Computed values

Formula & System & Functional & Remark & Defect formation energy with the hydrogen-passivated site as the starting structure, charge -1 [eV] \\
\hline
near-interface Si dangling bond with three O neighbours in SiO2/Si(111) (model 2) & 1.2 Å into the amorphous SiO2 from interface 1, EF at the VBM of Si, vs. H2 molecules & r2SCAN & one site in one model; a nearby site is lower; a lower state of another sort isn't counted; not checked against measurements & 3.21 \\